| formula | symmetry | functional | remark | result | experimental value |
|---|---|---|---|---|---|
| OZn | I4/m | r2SCAN | - | formation energy relative to the convex hull 116 meV/atom; cohesion energy 3.68 eV per atom; density 4.82 g/cc | OZn (hexagonal, P63mc): cohesive energy 3.7563 eV per atom (0 K); OZn (zincite, P63mc): density 5.606 g/cm³ |
| La5CoSb2 | Pbam | r2SCAN+rVV10 | - | La 5d orbital occupancy per atom 2.2; occupied La 5d band center relative to the Fermi level -1.71 eV; La 4f orbital occupancy per atom 0.2; occupied La 4f band center relative to the Fermi level -1.50 eV; Co 3d orbital occupancy per atom 7.9; occupied Co 3d band center relative to the Fermi level -1.81 eV | - |
| Br8K2NaNp | P2/m | r2SCAN+rVV10 shifted to the HSE06 gap | - | static index of refraction (electronic only) 1.78; optical permittivity ε_opt 3.19; n(589 nm) 1.92; long-wavelength birefringence 0.099; birefringence value (Δn) at λ = 589 nm 0.188; threshold energy for direct absorption of 1 per micrometer 2.10 eV | - |
| Pd3Sn5Sr2 | Ibam | r2SCAN | - | plasma energy ħω_p 3.50 eV; rms band velocity at the Fermi level 5.70 ×10⁵ m/s; product of resistivity and mean free path 24.1 ×10⁻¹⁶ Ω m²; minimum plasma frequency 3.25 eV; ħω_p (max) 3.65 eV; resistivity × MFP along the best axis 22.5 ×10⁻¹⁶ Ω m² | - |
| CuFrHfSe3 | P21/m | r2SCAN+rVV10 | - | Bader volume averaged over Fr sites 40.5 Å3; Bader volume averaged over Cu sites 13.7 Å3; Bader volume averaged over Hf sites 13.2 Å3; Bader volume averaged over Se sites 32.2 Å3 | - |
| Cl5InNa2Sn | Cmc21 | r2SCAN+rVV10 | - | Sn–Cl nearest-neighbor distance 2.60 Å; Na–Cl nearest-neighbor distance 2.71 Å; In–Cl nearest-neighbor distance 2.97 Å | - |
| SrCuBi | P63/mmc | r2SCAN+rVV10 | - | Bader volume averaged over Sr sites 20.2 Å3; Bader volume averaged over Cu sites 21.1 Å3; Bader volume averaged over Bi sites 40.0 Å3 | - |
| BaBi2Nb2O9 | Cmc21 | r2SCAN | - | Nb 4d orbital occupancy per atom 2.6; niobium 4d band centre (filled states only, valence band top at zero) -3.52 eV; O 2p orbital occupancy per atom 5.0; oxygen 2p band centre (filled states only, valence band top at zero) -2.14 eV | - |
| LaCu11Ga | C2/m | r2SCAN | - | small-sphere absorption in water over the 400–700 nm range 19 μm²/μm³; small-sphere absorption in water over the 700–1350 nm range 3.0 μm²/μm³ | - |
| Al8Au4LaSi | P4mm | r2SCAN | - | imaginary dielectric function ε2 (interband only) at 0.5 eV 101; imaginary dielectric function ε2 (interband only) at 0.75 eV 58; imaginary dielectric function ε2 (interband only) at 1 eV 32; imaginary dielectric function ε2 (interband only) at 1.25 eV 20; imaginary dielectric function ε2 (interband only) at 1.5 eV 15; imaginary dielectric function ε2 (interband only) at 2 eV 12 | - |
| Ga3Pt4ScY2 | P-4m2 | r2SCAN | - | Ga 4s orbital occupancy per atom 1.2; occupied Ga 4s band center relative to the Fermi level -7.19 eV; Ga 4p orbital occupancy per atom 2.4; occupied Ga 4p band center relative to the Fermi level -3.42 eV | - |
| ordered LaGa1.5Al2.5 | Ibam | r2SCAN | metallic, and in good metals electrons carry most of the heat | Pugh's ductility index (B/G) 2.58; longitudinal wave speed cL 4.78 km/s; shear-wave speed cs 2.42 km/s; average sound velocity 2.71 km/s; TD 294 K; theoretical minimum κL 0.71 W/(m·K) | - |
| Ag2Cl6Te | R-3 | r2SCAN shifted to the HSE06 gap + spin-orbit coupling | - | threshold energy for direct absorption of 1 per micrometer 3.25 eV; theoretical absorption edge offset above Eg 0.11 eV; threshold energy for direct absorption of 10 per micrometer 3.28 eV; optical absorption coefficient for vertical transitions at a wavelength of 589 nm 0.00 per μm; theoretical maximum power conversion efficiency of a 0.5 μm thick solar cell from direct absorption 2.4 % | - |
| Ag2Ba3Bi4 | C2/m | r2SCAN+rVV10 | - | wavelength of the dip in R(λ) 700 nm; R at the reflectance dip 41 % | - |
| Al3Ni4Y2 | Cmce | r2SCAN | - | volume per atom 16 Å³ per atom | - |
| C4NTi5 | R-3m | r2SCAN | - | imaginary dielectric function ε2 (interband only) at 0.5 eV 31; imaginary dielectric function ε2 (interband only) at 0.75 eV 19; imaginary dielectric function ε2 (interband only) at 1 eV 14; imaginary dielectric function ε2 (interband only) at 1.25 eV 10; imaginary dielectric function ε2 (interband only) at 1.5 eV 11; imaginary dielectric function ε2 (interband only) at 2 eV 17 | - |